DFT results

initially bare TiN(100), then modified (N replaced by 2 O: 2.8 per nm²), recoil ejection of TiO from the surface, kick along the outward normal to the group TiO as a whole, which has 3 Ti-N and 2 Ti-O bonds to the surface and whose Ti lies 1.64 Å below the highest atom, 0.71 nm² cell at 0 K by r2SCAN → mean length of its Ti-N bonds to the surface (before the kick) 2.31 Å, mean length of its Ti-O bonds to the surface (before the kick) 2.17 Å, Ti-O bond length within the group (before the kick) 1.64 Å, total Bader charge of the group (before the kick) 1.10 e, Bader charge of the kicked Ti (before the kick) 1.99 e, mean Bader charge of the N bonded to it (before the kick) -1.71 e